{"formula": "polar orthorhombic Hf0.75Zr0.25O2 (space group 29) with cation-site Gd at 6.25% and compensating O vacancies on 1.56% of the O sublattice", "case": "zero external stress, one Hf23Zr7Gd2O63 SQS supercell, one domain, index 1 for the long axis and 3 for the polar axis, pointing along P relative to fluorite", "xc": "r2SCAN+rVV10", "clamped-ion piezoelectric constant e33 [C/m²]": 0.59, "internal-strain part of the piezoelectric constant e33 [C/m²]": -2.04, "clamped-ion elastic constant C33 [GPa]": 435}
{"formula": "La,W-codoped polar orthorhombic HfO2 (Pca2₁) with 6.25% La and 3.12% W on the cation sites", "case": "zero external stress, one Hf29La2WO64 SQS supercell, one domain, index 1 for the long axis and 3 for the polar axis, pointing along P relative to fluorite", "xc": "r2SCAN+rVV10", "clamped-ion piezoelectric constant e33 [C/m²]": 0.62, "internal-strain part of the piezoelectric constant e33 [C/m²]": -2.23, "clamped-ion elastic constant C33 [GPa]": 442}
{"formula": "wurtzite ZnS with Ca on 41.7% of the cation sites", "case": "stress-free, one quasi-random Zn28Ca20S48 cell, single domain", "xc": "r2SCAN+rVV10", "clamped-ion piezoelectric constant e33 [C/m²]": -0.39, "internal-strain part of the piezoelectric constant e33 [C/m²]": 1.61, "clamped-ion elastic constant C33 [GPa]": 132}
{"formula": "Y,F-codoped polar orthorhombic Hf0.5Zr0.5O2 (Pca2₁) with Y on 3.12% of cation sites and F on 1.56% of anion sites", "case": "zero external stress, one Zr16Hf15YO63F SQS supercell, one domain, index 1 for the long axis and 3 for the polar axis, pointing along P relative to fluorite", "xc": "r2SCAN+rVV10", "clamped-ion piezoelectric constant e33 [C/m²]": 0.62, "internal-strain part of the piezoelectric constant e33 [C/m²]": -2.12, "clamped-ion elastic constant C33 [GPa]": 432}
{"formula": "La,F-codoped polar orthorhombic Hf0.5Zr0.5O2 (Pca2₁) with La on 12.5% of cation sites and F on 6.25% of anion sites", "case": "zero external stress, one Hf14Zr14La4O60F4 SQS supercell, one domain, index 1 for the long axis and 3 for the polar axis, pointing along P relative to fluorite", "xc": "r2SCAN+rVV10", "clamped-ion piezoelectric constant e33 [C/m²]": 0.53, "internal-strain part of the piezoelectric constant e33 [C/m²]": -1.91, "clamped-ion elastic constant C33 [GPa]": 410}
{"formula": "Zn-doped wurtzite BeO with Zn on 25% of cation sites", "case": "zero external stress, random alloy modelled by one Be36Zn12O48 SQS, no domain walls", "xc": "r2SCAN+rVV10", "clamped-ion piezoelectric constant e33 [C/m²]": -0.59, "internal-strain part of the piezoelectric constant e33 [C/m²]": 1.21, "clamped-ion elastic constant C33 [GPa]": 457}
{"formula": "wurtzite Al0.67Sc0.33N with Mg on 2.08% of the cation sites and Si on 2.08% of the cation sites", "case": "stress-free, one quasi-random Al30Sc16SiMgN48 cell, single domain", "xc": "r2SCAN+rVV10", "clamped-ion piezoelectric constant e33 [C/m²]": -0.52, "internal-strain part of the piezoelectric constant e33 [C/m²]": 3.03, "clamped-ion elastic constant C33 [GPa]": 364}
{"formula": "polar orthorhombic (Pca21) HfO2 with Sn on 6.25% of the cation sites", "case": "(001)-oriented film, ε = 0% (biaxial), one Hf30Sn2O64 special quasirandom structure, monodomain, x1 along the long cell axis, x3 along P referenced to fluorite", "xc": "r2SCAN+rVV10", "clamped-ion piezoelectric constant e33 [C/m²]": 0.60, "internal-strain part of the piezoelectric constant e33 [C/m²]": -2.21, "clamped-ion elastic constant C33 [GPa]": 453}